DFT results

1. CH3NH* → CH2NH* + H* step on the Ni-terminated δ-Ni2Si(100) slab (axes b < a < c): RPBE//rev-vdW-DF2 (remark: not checked against measurements) ΔE of reaction with adsorbates at infinite separation 0.62 eV
2. amorphous TiO2 with 4.1 OH/nm², reaction Ru(tmm)(CO)3 → Ru(tmm)(CO)2* + CO (Ru(tmm)(CO)3 = tricarbonyl(trimethylenemethane)ruthenium) at a full inhibitor layer of acetic acid (bound by AcOH + OH* → C2H3O2* + H2O; 4.1 per nm²), less one molecule per cell,, simulation cell cross-section 1.46 nm²: ωB97M-V//r2SCAN+rVV10 (remark: not checked against measurements; its electronic state is in doubt; one patch of a glass that a learned potential made) energy change of reaction from isolated reactants to adsorbed products 0.33 eV, reaction energy from the separated reactants to the separated products 0.62 eV
3. breakdown of HCOOH already adsorbed on ruthenium (10-11) into HCO* and OH*: RPBE//rev-vdW-DF2 (remark: not checked against measurements) ΔE of reaction with adsorbates at infinite separation -1.01 eV
4. CHCCHCHCC* + O* → CCCHCHCC* + OH* step on the (111) surface of Mo: RPBE//rev-vdW-DF2 (remark: not checked against measurements) ΔE of reaction with adsorbates at infinite separation 0.15 eV
5. the reaction N2H4* → 2 NH2* on Ir(111) precovered with 7.8 NH per nm², 1.03 nm² cell: optB88-vdW//rev-vdW-DF2 (remark: not checked against measurements; the layer rearranges into a higher form than its reference, and a lower one may exist) ΔE of reaction with adsorbates at infinite separation -0.81 eV
6. otherwise clean Si(001)-2×1 with one P atom in the nearest like top site not bonded to the site, reaction SiH2* → SiH* + H* (decomposition of an adsorbed fragment; the group's H moves to a surface Si atom that is two bonds from its site) bridging the two atoms of one dimer (Si and Si), periodic surface cell, 2.36 nm²: rev-vdW-DF2//r2SCAN+rVV10 (remark: not checked against measurements) energy of the products relative to the reactants -0.16 eV
7. amorphous HfO2 with 6.7 OH/nm², reaction [C4H9O3P]H* + Ru(EtCp)2 → [C4H9O3P]Ru(EtCp)* + EtCpH (Ru(EtCp)2 = bis(ethylcyclopentadienyl)ruthenium) at a full inhibitor layer of butylphosphonic acid (bound by BuPO3H2 + OH* → PC4H10O3* + H2O; 3.3 per nm²), less one molecule per cell,, simulation cell cross-section 1.19 nm²: r2SCAN+rVV10 (remark: not checked against measurements; one patch of a glass that a learned potential made) energy change of reaction from isolated reactants to adsorbed products 0.59 eV, reaction energy from the separated reactants to the separated products 1.43 eV
8. otherwise clean Si0.5Ge0.5(001)-2×1, strained to the lattice of Si (−2.0%), reaction H* + H* → H2(g) (recombinative desorption) at the two atoms of one dimer (Si-H and Ge-H), 2.36 nm² cell: HSE06-D3(BJ)//r2SCAN+rVV10 (remark: not checked against measurements; one random arrangement of the alloy; other bonds change too; the reference surface relaxed to a lower form; the surface rearranged as it relaxed) reaction energy to the separated products 1.62 eV, reaction energy to the adsorbed products, before desorption 1.51 eV, energy required to desorb the gaseous product 0.11 eV
9. elementary step SiH3SiH2SiH2* + * → SiH2SiH2* + SiH3* on Si-terminated NiSi2(111): optB88-vdW//rev-vdW-DF2 (remark: not checked against measurements) ΔE of reaction with adsorbates at infinite separation -0.83 eV
10. elementary step CH3NH* → CH3N* + H* on the Si-terminated (210) surface of TiSi (cell with b < c < a): rev-vdW-DF2 (remark: not checked against measurements) ΔE of reaction with adsorbates at infinite separation -0.51 eV
11. α-cristobalite SiO2(101) slab terminated by 4.9 single Si–OH groups per nm² of surface, etch step (*O)3ZrF + HCl(g) → (*O)2ZrClF···*OH (HCl adding across the Zr-O back bond; Zr in place of the reacting Si atom), supercell cross-section 1.63 nm²: rev-vdW-DF2//r2SCAN+rVV10 (remark: not checked against measurements) product energy minus the sum of the isolated reactant energies -0.58 eV, relative energy of the product at the best site found (separated reactants as zero) -0.89 eV
12. Mo(NH2)F_ads + H_ads → Mo(NH2)_ads + HF_ads on Mo2N(001) (β phase, Mo/N-terminated): optB88-vdW//rev-vdW-DF2 (remark: this method puts whole depositions too far uphill) ΔE of reaction with adsorbates at infinite separation 2.27 eV
13. monolayer MoS2, with one top S in 16 missing, etch step O3(g) → O (on 3 Mo) + O2 (near the surface, with no covalent bond to it) (O3 breaking its O-O bond), 1.40 nm^2 surface supercell: RPBE//r2SCAN+rVV10 (remark: not checked against measurements) reaction energy with the separated reactants as the zero of energy -4.94 eV
14. MoSi2(110) surface step MoO2Cl2(a) → MoOCl2(a) + O(a) (tetragonal phase, Mo/Si-terminated): optB88-vdW//rev-vdW-DF2 (remark: this method puts whole depositions too far uphill) ΔE of reaction with adsorbates at infinite separation -0.31 eV
15. CHCHCHCHCH* → CHCHCHCCH* + H* on the Ni/Si-terminated NiSi(010) surface (lattice parameters b < a < c): rev-vdW-DF2 (remark: not checked against measurements; the surface itself rearranges) ΔE of reaction with adsorbates at infinite separation 0.11 eV
16. O-transfer step from adsorbed WOCl4 to the W(110) surface, WOCl4* → WCl4* + O*: r2SCAN+rVV10//rev-vdW-DF2 (remark: this method puts whole depositions too far uphill) ΔE of reaction with adsorbates at infinite separation -1.16 eV
17. the reaction Ti(NH3)I2* → Ti(NH3)I* + I* on N/Ti-terminated TiN(100): rev-vdW-DF2 (remark: this method puts whole depositions too far uphill) ΔE of reaction with adsorbates at infinite separation 0.86 eV
18. IrF3* → IrF2* + F* step on the Si-terminated IrSi(011) slab (axes b < a < c): optB88-vdW//rev-vdW-DF2 (remark: this method puts whole depositions too far uphill) ΔE of reaction with adsorbates at infinite separation -0.93 eV
19. loss of one H atom from adsorbed CH3CH to the surface, forming CH2CH* and H*, on Al-terminated RuAl(100): optB88-vdW//rev-vdW-DF2 (remark: not checked against measurements) ΔE of reaction with adsorbates at infinite separation 0.13 eV
20. cleavage of hydrogen from surface-bound CH2CHCHC, with CHCHCHC and H both staying adsorbed, on C54-TiSi2(111) terminated by silicon: r2SCAN+rVV10//rev-vdW-DF2 (remark: not checked against measurements; the surface itself rearranges) ΔE of reaction with adsorbates at infinite separation 0.12 eV
21. amorphous Ta2O5 with 4.7 OH per nm², reaction O-H* + Ru(EtCp)(dmpd) → O-Ru(EtCp)* + Hdmpd (Ru(EtCp)(dmpd) = (2,4-dimethylpentadienyl)(ethylcyclopentadienyl)ruthenium), 1.27 nm² cell: r2SCAN+rVV10 (remark: not checked against measurements; one patch of a glass that a learned potential made; the slab has a lower form) energy change of reaction from isolated reactants to adsorbed products -1.00 eV, reaction energy from the separated reactants to the separated products 1.00 eV, energy of the separated products relative to the separated reactants, with surface annealing 0.16 eV, energy of desorption of the volatile product 2.00 eV
22. H-transfer step from adsorbed CH3NCH2 to the Rh(111) surface, CH3NCH2* → CH3NCH* + H*: RPBE//rev-vdW-DF2 (remark: not checked against measurements) ΔE of reaction with adsorbates at infinite separation -0.23 eV
23. reaction CNH* → CN* + H* on Al/Ni-terminated NiAl(110) precovered with 6.4 CN per nm², cell cross-section 0.94 nm^2: r2SCAN+rVV10//rev-vdW-DF2 (remark: not checked against measurements; the layer rearranges into a higher form than its reference, and a lower one may exist) ΔE of reaction with adsorbates at infinite separation 0.30 eV
24. Al–ligand bond cleavage in Al(N(CH3)2)F2* yielding AlF2* + N(CH3)2* on the Al-terminated γ-TiAl (110) facet: optB88-vdW//rev-vdW-DF2 (remark: this method puts whole depositions too far uphill) ΔE of reaction with adsorbates at infinite separation 0.52 eV
25. Co(0001) whose terrace holds 7.1 Cl atoms per nm², etch step *CoCl2 + *Cl → CoCl3(g) (the Co is an adatom, and takes Cl from the terrace), 0.84 nm^2 surface supercell: rev-vdW-DF2//r2SCAN+rVV10 (remark: not checked against measurements; the open-shell product is less sure) reaction energy to the separated products 1.64 eV, E_des(product) 1.64 eV, E_des of the product from its lowest-energy adsorbed state found 2.31 eV
26. borophosphosilicate glass with a 3:2:14 molar ratio of boron to phosphorus to silicon (model composition Si28B6P4O75), reaction B-O + HF → B-F + H-O of one molecule with one B-O bond, at a single typical bond 1.36 Å long, where the attacked boron has 3 B–O bonds and the leaving oxygen has 1 O–B and 1 O–Si bonds 127° apart: rev-vdW-DF2 on r2SCAN+rVV10 geometries (remark: the same calculation in r2SCAN+rVV10 missed its lab check on reaction energies; the glass is a bond-switching model; the attacked bond doesn't fully break) net reaction energy E_rxn (reference: molecule in vacuum and empty glass matrix, negative values favorable) -0.27 eV
27. reaction Al(C2H5)(Cp)* → Al(Cp)* + C2H5* on Al/Sc-terminated Al3Sc(111): RPBE//rev-vdW-DF2 (remark: this method puts whole depositions too far uphill) ΔE of reaction with adsorbates at infinite separation -0.33 eV
28. loss of one I atom from adsorbed AlBrI to the surface, forming AlBr* and I*, on Al-terminated Al3Ta(110): optB88-vdW//rev-vdW-DF2 (remark: this method puts whole depositions too far uphill; the surface itself rearranges) ΔE of reaction with adsorbates at infinite separation 0.37 eV
29. H atom transfer from adsorbed SiH2Br to the Si-terminated (112) surface of tetragonal WSi2, leaving SiHBr*: RPBE//rev-vdW-DF2 (remark: not checked against measurements; the surface itself rearranges) ΔE of reaction with adsorbates at infinite separation -0.29 eV
30. dissociation of CNH* into CN* and H* on N-terminated ε-TaN(10-11): r2SCAN+rVV10//rev-vdW-DF2 (remark: not checked against measurements) ΔE of reaction with adsorbates at infinite separation -0.72 eV
31. Br-terminated Ge(100)-(2×1) (one Br per dimer atom), etch step (*Ge)2GeBr2 + HF(g) → (*Ge)GeBr2F + *GeH (HF breaking the Ge-Ge back bond; once the site has reacted with 1 Br2), supercell cross-section 1.28 nm²: HSE06-D3(BJ)//r2SCAN+rVV10 (remark: not checked against measurements; a ligand bridges two atoms, which the equation doesn't show; includes the strain of a crowded layer; other bonds change too) product energy minus the sum of the isolated reactant energies 0.48 eV
32. H/Si(110) surface, H-covered everywhere but the reaction site, reaction CH3* + H* → CH4(g) (recombinative desorption) at two bonded surface atoms (Si-CH3 and Si-H), periodic surface cell, 1.25 nm²: HSE06-D3(BJ)//r2SCAN+rVV10 (remark: not checked against measurements) reaction energy to the separated products 1.93 eV, reaction energy to the adsorbed products, before desorption 1.73 eV, energy required to desorb the gaseous product 0.20 eV